First-principles data

oxygen vacancy (V_O) close to the interface between amorphous Al$_{2}$O$_{3}$ and amorphous InGa$_{3}$Zn$_{2}$O$_{8}$, 0.7 Å into the amorphous Al2O3 from interface 1, total charge +2, reaction: H in the O vacancy + H on a nearby anion → the vacancy + H2 by r2SCAN + transition-state theory with a kT/h prefactor (remark: one path at one site in one model; not checked against measurements) -> log10(k$_{forward}$ [s⁻¹]), ZPE included, at 125 °C 5.1, log10(k$_{forward}$ [s⁻¹]), ZPE included, at 400 °C 8.6, log10 of the reverse-reaction rate per second with zero-point vibrational energy correction, 125 °C 7.6, log10 of the reverse-reaction rate per second with zero-point vibrational energy correction, 400 °C 10.0
bare W(110) surface, reaction SiH(NMe2)3 → Si(NMe2)3* + H* (SiH(NMe2)3 = tris(dimethylamino)silane) at a full inhibitor layer of (dimethylamino)trimethylsilane (bound by SiMe3(NMe2) → SiC5H14N* + ½ H2; 2.0 per nm²), 1.48 nm² supercell, gas pressure 10 Pa by transition-state theory on r2SCAN+rVV10 (remark: not checked against measurements; from a constrained structure, not a true saddle; with estimated vibrations) -> activation energy of the reaction from the adsorbed state, from the local Arrhenius slope at 250 °C 1.55 eV, log10 of the prefactor of the reaction from the adsorbed state in s⁻¹ at 250 °C 10.3, log10(k/s⁻¹) from the adsorbed state at 250 °C -4.6, log10 of the reaction probability per surface collision at 250 °C -18.1
Zn(Me-amd) adsorbed on Cu(111), Me-amd: N,N'-dimethylacetamidinate by rev-vdW-DF2 (remark: this method missed its lab check) -> E$_{form}$ using solid Zn and CH$_{4}$, NH$_{3}$ and H$_{2}$ gases as references 3.79 eV
substitutional Y_Hf defect at the (100) 180° domain wall of Pca2_1 HfO$_{2}$, with the tetragonal pattern reversed and the polar layers in register, charge -1, defect at (0, 0, 0) of the non-polar parent's cell, one defect per 51 Å² of wall by HSE06 on r2SCAN+rVV10 geometries (remark: not checked against measurements; uncorrected for its images' field, which can attract the wall) -> binding energy of the defect to the domain wall, positive for attraction 0.137 eV, energy difference between the two domains (absolute value) 0.004 eV
elementary step CHNH$_{2}$* + * → NH$_{2}$* + CH* on Si-terminated NbSi$_{2}$(10-12) by rev-vdW-DF2 -> transition-state C–N bond length for the bond being broken 2.00 Å, rigid-slab imaginary frequency at the first-order saddle point, given as a positive number 461 cm^-1, net atomic Bader charges summed over the adsorbate in the transition state -1.47 e, zero-point energy correction to the forward activation energy -0.08 eV
a 5-layer stack of WS2 in AbA CaC AbA BcB CaC stacking, sites lettered from the bottom, anions in capitals by r2SCAN+rVV10 (remark: not checked against measurements) -> V_2 − V_1 (mean electrostatic potential at each layer's atoms, layers numbered from the bottom) 60.5 mV, interlayer charge transfer (electrons moving from layer 1 up to layer 2) -1.73 ×10¹² cm⁻², V_3 − V_2 (mean electrostatic potential at each layer's atoms, layers numbered from the bottom) -54.5 mV, interlayer charge transfer (electrons moving from layer 2 up to layer 3) 1.71 ×10¹² cm⁻², V_4 − V_3 (mean electrostatic potential at each layer's atoms, layers numbered from the bottom) -55.4 mV, interlayer charge transfer (electrons moving from layer 3 up to layer 4) 1.69 ×10¹² cm⁻²
the reaction CHCHC* → CHC* + CH* on Hf/N-terminated HfN(100) by rev-vdW-DF2 (remark: not checked against measurements; the program warned about an electronic state) -> reaction energy relative to isolated adsorbed species, without coadsorbate interactions 0.93 eV
amorphous In-Zn mixed oxide with a molar In-to-Zn ratio of 1:5, O atom (bonded to 1 In and 3 Zn; 3.87 Å from the defect) at interstitial H (charge +1; as a hydroxyl; nearest metals Zn at 2.4 Å, Zn at 2.5 Å, Zn at 2.6 Å, Zn at 2.6 Å and Zn at 2.7 Å) by r2SCAN (remark: such values missed their lab check; a learned potential made the glass; includes a lasting rearrangement of the glass) -> electric quadrupole coupling constant C_Q of the O-17 nucleus -1.51 MHz, asymmetry parameter η of the electric field gradient tensor 0.56